We ran r²SCAN ΔSCF on a Zn atom (neighbours O at 1.90, 1.97, 2.00 and 2.11 Å; nearest metal In at 3.00 Å) in amorphous In-Zn-O with In:Zn = 5:1 (non-defective cell, melt-quench realization 6) (remark: not checked against measurements; a learned potential made the glass) and found that its core-level Zn 2p binding-energy shift (relative to its element's mean in the defect-free film) is -0.11 eV.

We ran HSE06 ΔSCF on r²SCAN geometries on a Zn atom (neighbours O at 1.82, 1.88 and 1.94 Å; nearest metal Ga at 2.72 Å; 3.38 Å from the defect) at an O vacancy (charge +2; the missing O was bonded to 1 In, 1 Ga and 2 Zn; nearest metals Ga at 2.5 Å, In at 2.6 Å, Zn at 2.6 Å, Zn at 3.4 Å and Ga at 3.5 Å) in amorphous mixed oxide of indium, gallium and zinc in the atomic proportions 1:2:1 (remark: not checked against measurements; a learned potential made the glass; without the cell's charged background, about 0.2 eV higher per unit of positive charge) and found that its core-level Zn 2p binding-energy shift (relative to its element's mean in the defect-free film) is 1.15 eV.

We ran r²SCAN ΔSCF on a Zn atom (with a share of the trapped electrons; neighbours O at 1.90 and 2.01 Å; nearest metal Zn at 2.38 Å; 1.88 Å from the defect) at an O vacancy (charge 0; the missing O was bonded to 4 Zn; nearest metals Zn at 1.8 Å, Zn at 1.8 Å, Zn at 1.9 Å, Zn at 3.0 Å and Ga at 3.3 Å) in amorphous Ga-Zn-O with Ga:Zn = 1:1 (remark: not checked against measurements; a learned potential made the glass) and found that its core-level Zn 2p binding-energy shift (relative to its element's mean in the defect-free film) is 0.16 eV.

We ran HSE06 ΔSCF on r²SCAN geometries on a Zn atom (neighbours O at 2.01, 2.03, 2.06, 2.15 and 2.38 Å; nearest metal Zn at 2.98 Å) in amorphous Ga-Zn-O with Ga:Zn = 5:1 (non-defective cell, melt-quench realization 6) (remark: not checked against measurements; a learned potential made the glass) and found that its core-level Zn 2p binding-energy shift (relative to its element's mean in the defect-free film) is 0.02 eV.

We ran LAK ΔSCF on r²SCAN geometries on a Zn atom (neighbours O at 1.96, 1.97, 2.00 and 2.07 Å; nearest metal Zn at 2.67 Å; 2.36 Å from the defect) at interstitial H (charge +1; as a hydroxyl; nearest metals Zn at 2.4 Å, Zn at 2.4 Å, Zn at 2.5 Å, Zn at 2.5 Å and Zn at 2.7 Å) in amorphous Ga-Zn-O with Ga:Zn = 1:5 (remark: not checked against measurements; a learned potential made the glass; without the cell's charged background, about 0.2 eV higher per unit of positive charge) and found that its core-level Zn 2p binding-energy shift (relative to its element's mean in the defect-free film) is 0.08 eV.

We ran LAK ΔSCF on r²SCAN geometries on a Zn atom (with a share of the trapped electrons; neighbours O at 1.96, 1.99 and 2.04 Å; nearest metal Ga at 2.39 Å; 4.61 Å from the defect) at an O vacancy holding one H (charge -1; as H on metal; the missing O was bonded to 1 In, 1 Ga and 2 Zn; nearest metals Zn at 1.9 Å, Zn at 2.0 Å, Ga at 2.2 Å, In at 2.2 Å and Ga at 3.4 Å) in amorphous mixed oxide of indium, gallium and zinc in the atomic proportions 1:4:1 (remark: not checked against measurements; a learned potential made the glass; metals trap two of the electrons, and in HSE06 such forms are almost never as stable as charge +1; includes a lasting rearrangement of the glass; without the cell's charged background, about 0.2 eV higher per unit of positive charge) and found that its core-level Zn 2p binding-energy shift (relative to its element's mean in the defect-free film) is -0.10 eV.

We ran r²SCAN ΔSCF on a Zn atom (neighbours O at 1.85, 1.85 and 1.95 Å; nearest metal Zn at 2.96 Å; 2.29 Å from the defect) at an O vacancy (charge +2; the missing O was bonded to 2 Ga and 1 Zn; nearest metals Ga at 2.3 Å, Zn at 2.3 Å, Ga at 2.4 Å, Ga at 3.1 Å and Ga at 3.4 Å) in amorphous Ga-Zn-O with Ga:Zn = 2:1 (remark: not checked against measurements; a learned potential made the glass; without the cell's charged background, about 0.2 eV higher per unit of positive charge) and found that its core-level Zn 2p binding-energy shift (relative to its element's mean in the defect-free film) is 0.25 eV.

When a Zn atom (neighbours O at 1.94, 1.99 and 2.14 Å; H at 1.58 Å; nearest metal Zn at 2.77 Å; 1.58 Å from the defect) at an O vacancy with one H 3.7 Å away (charge -1; as H on metal; the missing O was bonded to 2 In and 2 Zn; the metals nearest to the vacant site are Zn at 1.8 Å, In at 2.0 Å, Zn at 2.3 Å, In at 2.7 Å and In at 3.4 Å) in amorphous mixed oxide of indium, gallium and zinc in the atomic proportions 5:1:6 is calculated with HSE06 ΔSCF on r²SCAN geometries (remark: not checked against measurements; a learned potential made the glass; it may ionize in a larger cell; metals trap two of the electrons, and in HSE06 such forms are almost never as stable as charge +1; without the cell's charged background, about 0.2 eV higher per unit of positive charge), the core-level Zn 2p binding-energy shift (relative to its element's mean in the defect-free film) is 0.03 eV.

We ran HSE06 ΔSCF on r²SCAN geometries on a Zn atom (neighbours O at 1.94, 1.97 and 2.02 Å; H at 1.68 Å; nearest metal Zn at 2.94 Å; 1.68 Å from the defect) at an O vacancy holding one H (charge +1; as H on metal; the missing O was bonded to 2 In and 2 Zn; nearest metals Zn at 1.9 Å, In at 2.3 Å, Zn at 2.6 Å, In at 2.7 Å and Zn at 3.1 Å) in amorphous In-Zn-O with In:Zn = 1:2 (remark: not checked against measurements; a learned potential made the glass; without the cell's charged background, about 0.2 eV higher per unit of positive charge) and found that its core-level Zn 2p binding-energy shift (relative to its element's mean in the defect-free film) is 0.49 eV.

When a Zn atom (neighbours O at 1.85 and 1.94 Å; H at 1.58 Å; nearest metal Zn at 2.88 Å; 1.58 Å from the defect) at an O vacancy with one H 2.0 Å away (charge -1; as H on metal; the missing O was bonded to 1 In and 3 Zn; the metals nearest to the vacant site are In at 1.6 Å, Zn at 1.9 Å, Zn at 2.1 Å, Zn at 2.6 Å and Zn at 3.3 Å) in amorphous In-Zn oxide (In:Zn = 1:1) is calculated with LAK ΔSCF on r²SCAN geometries (remark: not checked against measurements; a learned potential made the glass; it may ionize in a larger cell; metals trap two of the electrons, and in HSE06 such forms are almost never as stable as charge +1; without the cell's charged background, about 0.2 eV higher per unit of positive charge), the core-level Zn 2p binding-energy shift (relative to its element's mean in the defect-free film) is 0.61 eV.

We ran HSE06 ΔSCF on r²SCAN geometries on a metal with a share of the trapped electrons at an O vacancy holding one H (charge -1; with two electrons trapped on metals) in amorphous mixed oxide of indium, gallium and zinc in the atomic proportions 2:1:1 (remark: not checked against measurements; a learned potential made the glass; without the cell's charged background, about 0.2 eV higher per unit of positive charge; most sites may ionize in a larger cell; some sites aren't minima in HSE06; some sites include a lasting rearrangement of the glass; most sites are probably less stable than at charge +1) and found that its core-level Zn 2p binding-energy shift (relative to its element's mean in the defect-free film, mean over 5 sites where that is Zn) is 0.15 eV, its core-level Zn 2p binding-energy shift (relative to its element's mean in the defect-free film, lowest of 5 sites where that is Zn) is -0.35 eV and its core-level Zn 2p binding-energy shift (relative to its element's mean in the defect-free film, highest of 5 sites where that is Zn) is 0.40 eV.